DFT results

formula, system, method, remark, barrier height from the separately adsorbed reactants [eV]
reaction Rh(EtCp)(chd)* + H* → Rh(chd)* + EtCpH* on Rh(100), "EtCpH: 1-ethylcyclopentadiene, chd: 1,3-cyclohexadiene", optB88-vdW//rev-vdW-DF2, "the same calculation in rev-vdW-DF2 missed its lab check; the path may rise further; only an estimate, as no saddle converged", 0.26